| Crystal | Space group | Case | Method | Remark | Result |
|---|---|---|---|---|---|
| orthorhombic Al₄TiSnO₁₀ | Amm2 | - | PBE0-1/3 | without LO-TO splitting | highest zone-center phonon 909 cm⁻¹ |
| Sn2Pb3Si3 | Amm2 | - | HISS | - | calculated band gap 0.0 eV |
| tetragonal Pt₂Cu₅Ni | I4/mmm | biaxially strained by -2% in the (100) plane | HSEsol | - | calculated band gap 0.0 eV |
| cubic NiGaSn | F-43m | - | DFT (PBEsol) | - | formation energy -0.3 eV per atom |
| tetragonal MgLi₂SnTe₄ | I-4 | external pressure of 2 GPa | DFT (PBEsol) | without LO-TO splitting | highest zone-center phonon 377 cm⁻¹ |
| orthorhombic ordered Hf₃Te₀.₅Se₁.₅ | Amm2 | - | r²SCAN+rVV10 | - | density of states within about 0.4 eV of the Fermi level 0.354 states/eV per atom |
| monoclinic Cd₂Hg₃ZnS₆ | Cm | - | DFT (PBEsol) | - | bulk modulus 62 GPa |
| monoclinic InSiTe₂S | C2 | external pressure of 1 GPa | PET-OMat-S+D3(BJ) (machine-learned potential) | - | lowest optical phonon at the zone centre (negative if imaginary) 29.68 cm⁻¹ |